Calculated properties

| crystal | symmetry | method | bulk modulus B [GPa] |
|---|---|---|---|
| monoclinic Hg₇Te₁₆Tl₁₆W | Cm, monoclinic | r2SCAN+rVV10 | 22 |